First-principles data

Within binary-encounter-Bethe (BEB) theory on G0W0 levels//ωB97X-D3(BJ), gaseous Si(SiCl3)Cl2 (name: dichloro(trichlorosilyl)silicon) (remark: not checked against measurements) is found to have an electron-impact ionization rate coefficient (Maxwellian electrons, kT = 2 eV) of 4.6e-16 m³/s, an electron-impact ionization rate coefficient (Maxwellian electrons, kT = 3 eV) of 4.2e-15 m³/s, an electron-impact ionization rate coefficient (Maxwellian electrons, kT = 5 eV) of 3e-14 m³/s and an electron-impact ionization rate coefficient (Maxwellian electrons, kT = 10 eV) of 1.6e-13 m³/s.